{"formula": "alpha-aluminium oxide", "sg": "R-3c, rhombohedral", "case": "carbon at the aluminum position next to an oxygen vacancy", "xc": "r2SCAN meta-GGA", "remark": "a lower state of C_Al–v_O(+4) may be missing; C_Al–v_O(+4) may not be converged; C_Al–v_O can rearrange into a lower defect", "complex binding energy for (C_Al–V_O)[4+] from C_Al[2+] + V_O[2+] (positive = bound) [eV]": 0.20}
{"formula": "MgZnSeS", "sg": "P3m1, trigonal", "case": "aluminum at the zinc position, at the allowed chemical potentials that minimize its formation energy", "xc": "r2SCAN with HSE06 band edges", "formation energy in the +1 charge state with the Fermi level at the valence band maximum [eV]": -2.08, "formation energy in the 0 charge state with the Fermi level at the valence band maximum [eV]": 0.73}
{"formula": "MgCd4Te5", "sg": "I-4m2", "case": "(001) surface, ending in half a plane of Cd over Te, Cd, Te, Cd, Te and Cd, from the bulk band edges", "xc": "HSE06 hybrid DFT", "valence band maximum below the vacuum level [eV]": 5.61}
{"formula": "spinel ZnSc2O4", "case": "oxygen vacancy", "xc": "r2SCAN with HSE06 band edges", "remark": "further charges may be stable", "emission FWHM at 300 K for hole capture in charge state +1 [eV]": 0.69}
{"formula": "ordered Mg0.5Zn0.5Te", "sg": "I-42d, tetragonal", "case": "interstitial hydrogen atom, at the allowed chemical potentials that minimize its formation energy", "xc": "r2SCAN+rVV10 with HSE06 band edges", "formation energy in the +1 charge state with the Fermi level at the valence band maximum [eV]": 0.90, "formation energy in the -1 charge state with the Fermi level at the valence band maximum [eV]": 3.20}
{"formula": "Sr10Bi4O3", "sg": "I4/mmm", "case": "(101) surface, ending in half a plane of SrO over Sr, SrO and Sr", "xc": "r2SCAN+rVV10", "WF [eV]": 2.79}
{"formula": "ordered Sr0.2Ca0.8O", "sg": "C2/m, monoclinic", "case": "(31-2) face, terminated by SrCa4O5 over SrCa4O5, from the bulk band edges", "xc": "HSE06 hybrid DFT", "conduction band minimum below the vacuum level [eV]": -0.32}
{"formula": "BaFe2S3", "sg": "Pm, monoclinic", "case": "(101) face, terminated by S over Fe, from the bulk band edges", "xc": "r2SCAN meta-GGA", "valence band maximum below the vacuum level [eV]": 6.00}
{"formula": "CuGa3As2Te2", "sg": "P-4m2", "case": "Mg on Cu's site", "xc": "HSE06 hybrid DFT", "trap level E_t − E_v (0/+) [eV]": 0.93, "trap depth E_c − E_t (0/+) [eV]": 0.00}
{"formula": "YSc3Se6", "sg": "P21/m, monoclinic", "case": "native selenium interstitial", "xc": "r2SCAN with HSE06 band edges", "remark": "further charges may be stable", "trap level E_t − E_v (0/2+) [eV]": 0.34, "trap depth E_c − E_t (0/2+) [eV]": 0.83, "trap level E_t − E_v (2-/0) [eV]": 1.06, "trap depth E_c − E_t (2-/0) [eV]": 0.11}
{"formula": "RuRh4Al5", "sg": "P4/mmm, tetragonal", "case": "(001) face, terminated by half a plane of Al over Rh, Al and Rh", "xc": "r2SCAN meta-GGA", "surface relaxation Δz of the outer Al atoms (relative to the slab center, outward positive) [Å]": -0.21}
{"formula": "ordered Hf0.875Zr0.125O2", "sg": "P-1, triclinic", "case": "native zirconium interstitial", "xc": "r2SCAN with HSE06 band edges", "remark": "further charges may be stable", "trap level E_t − E_v (3+/4+) [eV]": 2.94, "trap depth E_c − E_t (3+/4+) [eV]": 2.64, "trap level E_t − E_v (2+/3+) [eV]": 3.60, "trap depth E_c − E_t (2+/3+) [eV]": 1.98, "trap level E_t − E_v (+/2+) [eV]": 4.06, "trap depth E_c − E_t (+/2+) [eV]": 1.52}
{"formula": "CuC3NH4I", "sg": "P-1, triclinic", "case": "copper vacancy, Δμ from equilibrium with the host's decomposition products", "xc": "r2SCAN+rVV10 with HSE06 band edges", "formation energy in the 0 charge state with the Fermi level at the valence band maximum [eV]": 1.31, "formation energy in the -1 charge state with the Fermi level at the valence band maximum [eV]": 1.61}
{"formula": "Ba4AgZn3", "sg": "Pmm2", "case": "(100) surface, ending in Ba2Zn2 over Ba2AgZn and, on the other side, ending in Ba2AgZn over Ba2Zn2", "xc": "r2SCAN meta-GGA", "mean E_surf [J m-2]": 0.53, "tensile surface stress averaged over both faces and all in-plane directions [N/m]": 0.1}
{"formula": "hexagonal lanthanum(III) oxide", "case": "germanium at the lanthanum position next to yttrium at the lanthanum position", "xc": "HSE06 hybrid DFT", "remark": "the host may rearrange around Ge_La–Y_La(-3)", "total magnetisation (charge state -3) [μ_B]": 0}
{"formula": "Ag3TaS4", "sg": "P-43m, cubic", "case": "native sulfur interstitial", "xc": "r2SCAN+rVV10 with HSE06 band edges", "trap level E_t − E_v (-/0) [eV]": 2.33, "trap depth E_c − E_t (-/0) [eV]": 0.44, "trap level E_t − E_v (2-/-) [eV]": 2.45, "trap depth E_c − E_t (2-/-) [eV]": 0.33}
{"formula": "ordered Hg0.25Cd0.75Se", "sg": "P-43m, cubic", "case": "(100) face, terminated by Cd (out of HgCd) over 2 Se, from the bulk band edges", "xc": "HSE06 hybrid DFT", "conduction band minimum below the vacuum level [eV]": 4.75}
{"formula": "wurtzite beryllium telluride", "xc": "r2SCAN with HSE06 band edges", "p-type pinning energy E_pin(p) − E_VBM [eV]": -1.03, "n-type doping limit below the CBM [eV]": 0.99}
{"formula": "LiTa3O8", "sg": "C2/c", "case": "Ta on Li's site", "xc": "HSE06 hybrid DFT", "emission FWHM at 300 K for hole capture in charge state +3 [eV]": 0.71}
{"formula": "RbZn2(BO3)Cl2", "sg": "R32, rhombohedral", "case": "zinc vacancy, at the allowed chemical potentials that minimize its formation energy", "xc": "r2SCAN with HSE06 band edges", "formation energy in the +2 charge state with the Fermi level at the valence band maximum [eV]": 3.53, "formation energy in the 0 charge state with the Fermi level at the valence band maximum [eV]": 4.06, "formation energy in the -1 charge state with the Fermi level at the valence band maximum [eV]": 5.55, "formation energy in the -2 charge state with the Fermi level at the valence band maximum [eV]": 8.31}
{"formula": "Co3ZnGa2", "sg": "P4/mmm, tetragonal", "case": "(100) face, terminated by half a plane of ZnGa2 over 3 Co", "xc": "r2SCAN meta-GGA", "average surface stress (f_xx + f_yy)/2 (positive in tension) [N/m]": 2.1}
{"formula": "BaPdAs", "sg": "P-6m2, hexagonal", "case": "(10-10) face, terminated by half a plane of Ba over Pd", "xc": "r2SCAN+rVV10", "WF [eV]": 2.35}
{"formula": "Heusler LuPd2In", "sg": "Fm-3m, cubic", "case": "(111) face, terminated by half a plane of In over Pd", "xc": "r2SCAN meta-GGA", "surface relaxation Δz of the outer In atoms (relative to the slab center, outward positive) [Å]": -0.14}
{"formula": "AuOF", "sg": "R-3, rhombohedral", "case": "fluorine on the oxygen site", "xc": "r2SCAN with HSE06 band edges", "number of unpaired spins in charge state +1": 0.00, "number of unpaired spins in charge state 0": 1, "number of unpaired spins in charge state -1": 0.00}
{"formula": "Co5Al3", "sg": "Cmmm", "case": "(001) surface, ending in Co2Al2 over Co3Al", "xc": "r2SCAN meta-GGA", "WF [eV]": 4.75}
{"formula": "KNaTe", "sg": "Pnma", "case": "I on Te's site, in the growth that favours it most", "xc": "r2SCAN+rVV10 with HSE06 band edges", "remark": "further charges may be stable", "E_form (E_F at midgap) [eV]": -0.33}
{"formula": "Sc0.25Y0.75Al3", "sg": "Pm-3m, cubic", "case": "configurationally random alloy", "xc": "r2SCAN meta-GGA", "energy of mixing [meV/atom]": 6.4, "Ω (regular solution model) [eV per shared site]": 0.136, "ρ_calc [g/cc]": 3.54, "V/V_Vegard − 1 [%]": 0.1}
{"formula": "yttrium(III) oxide", "sg": "Ia-3, cubic", "case": "migration of the Cl_O–V_O pair, bixbyite, 3+ charge state", "xc": "r2SCAN meta-GGA", "E_m (3D) [eV]": 1.80, "highest transition state energy for dopant hopping [eV]": 1.75}
{"formula": "MgNbF6", "sg": "C2/m", "case": "(100) surface, ending in half a plane of F over 2 F and MgNb", "xc": "r2SCAN meta-GGA", "μ_loc (topmost Nb atoms) [μ_B]": 0.43}
{"formula": "melilite-type strontium zinc silicate", "case": "strontium vacancy, at the allowed chemical potentials that minimize its formation energy", "xc": "r2SCAN with HSE06 band edges", "remark": "further charges may be stable", "E_form (E_F at midgap) [eV]": 1.26}
{"formula": "KSbS2", "sg": "C2/c, monoclinic", "case": "(110) face, terminated by K over S", "xc": "r2SCAN+rVV10", "surface relaxation Δz of the outer K atoms (relative to the slab center, outward positive) [Å]": -0.09}
{"formula": "La3Ir3O11", "sg": "Pn-3", "case": "Ir and La on each other's sites, charge: 0", "xc": "r2SCAN meta-GGA", "close anti-site pair energy [eV]": 4.61}